Calculated properties

| Formula | Symmetry | System | Functional | Remark | Result |
|---|---|---|---|---|---|
| wurtzite AlN with Ca on 16.7% of the cation sites and Hf on 16.7% of the cation sites | - | (0001) film at +3% biaxial strain, one quasi-random Al32Ca8Hf8N48 cell | DFT (PBEsol) | not checked against measurements | lattice constant a 3.402 Å; lattice constant c 4.948 Å |
| Ru | #194 | Cr solute–vacancy exchange jump into a neighboring Ru site, 2.64 Å jump with fractional vector 0.33, 0.67, 0.5 | RPBE | not checked against measurements | energy barrier 1.32 eV |